DFT results

| Formula | Space group | Case | Functional | Remark | Result | lab value |
|---|---|---|---|---|---|---|
| monoclinic Cs₂SiS₃ | C2/m | negative charge carriers (e⁻) | r2SCAN+SOC | - | thermopower at 600 K for a doping level of 1e+18 cm⁻³ -645 μV/K; thermopower at 600 K for a doping level of 1e+19 cm⁻³ -447 μV/K; thermopower at 600 K for a doping level of 1e+20 cm⁻³ -251 μV/K; thermopower at 600 K for a doping level of 1e+21 cm⁻³ -71 μV/K | - |
| monoclinic Cs₂GeSe₄ | C2/m | negative charge carriers (e⁻) | r2SCAN+SOC | - | thermopower at 900 K for a doping level of 1e+18 cm⁻³ -697 μV/K; thermopower at 900 K for a doping level of 1e+19 cm⁻³ -498 μV/K; thermopower at 900 K for a doping level of 1e+20 cm⁻³ -300 μV/K; thermopower at 900 K for a doping level of 1e+21 cm⁻³ -110 μV/K | - |
| cubic lanthanum trihydride | - | - | r²SCAN | has imaginary modes; may be too low, without LO-TO splitting | phonon cutoff frequency 1157 cm⁻¹ | - |
| rhombohedral PtMgF₆ | R-3 | - | r²SCAN | - | volume 12.2 Å3/atom | - |
| orthorhombic WO₃ (tungsten(VI) oxide) | Pnma | - | r2SCAN+SOC | The undoped crystal's own electrons and holes change the coefficient by 10 μV/K or more up to 10¹⁹ per cm³ at 900 K, and the second set's often at heavier doping and lower temperature too. Those values hang on the gap, and on giving electrons and holes the same relaxation time. r2SCAN usually makes a gap too narrow. HSE06 gives these bands a gap of 1.95 eV | thermoelectric power of the undoped crystal at 900 K -613 μV/K | - |
| InSbS | Cm | - | r2SCAN+SOC | The undoped crystal's own electrons and holes change the coefficient by 10 μV/K or more up to 10¹⁸ per cm³ at 900 K, and the second set's often at heavier doping and lower temperature too. Those values hang on the gap, and on giving electrons and holes the same relaxation time. r2SCAN usually makes a gap too narrow. HSE06 gives these bands a gap of 1.22 eV | intrinsic charge-carrier density (ni, 600 K) 4.5e+15 per cm³; intrinsic charge-carrier density (ni, 900 K) 1.9e+17 per cm³ | - |
| L12 trinickel aluminide | - | - | r²SCAN | - | phonon cutoff frequency 359 cm⁻¹; average phonon frequency ⟨ω⟩ 231 cm⁻¹; θD (from mean phonon frequency) 443 K; maximum phonon gap 12 cm⁻¹; E_ZPE 42.9 meV per atom; specific heat capacity at constant volume cV (T = 298 K) 0.440 kJ/(kg K) | Debye temperature = 360 K (X-ray diffraction) |
| AgHg2InSe4 | Cm | - | r2SCAN+rVV10 | without LO-TO splitting | maximum zone-center phonon frequency (no LO-TO splitting) 217 cm⁻¹ | - |
| trigonal IrRuMgO₆ | P-31c | at T = 300 K | r²SCAN | metallic, and in good metals electrons carry most of the heat; the lattice part leaves out scattering by electrons, so may be too high | a-axis lattice thermal conductivity of a single 100 nm grain 9.2 W/(m K); grain-interior phonon thermal conductivity parallel to b at 100 nm grain size 9.2 W/(m K); κL ∥ c (within one 100 nm grain) 9.8 W/(m K) | - |
| orthorhombic TiAgF₅ | Immm | - | r²SCAN | has imaginary modes | highest infrared-active longitudinal optical mode frequency 748 cm⁻¹ | - |
| BiIn2GaS6 | P21/m | holes | r2SCAN+SOC | - | thermopower at room temperature for a doping level of 1e+18 cm⁻³ 666 μV/K; thermopower at room temperature for a doping level of 1e+19 cm⁻³ 468 μV/K; thermopower at room temperature for a doping level of 1e+20 cm⁻³ 272 μV/K; thermopower at room temperature for a doping level of 1e+21 cm⁻³ 85 μV/K | - |
| rutile MoO2 | P42/mnm | - | r2SCAN+U | - | average phonon frequency ⟨ω⟩ 371 cm⁻¹; θD (from mean phonon frequency) 711 K; maximum phonon gap 0 cm⁻¹; E_ZPE 69.0 meV per atom; specific heat capacity at constant volume cV (T = 298 K) 0.443 kJ/(kg K) | - |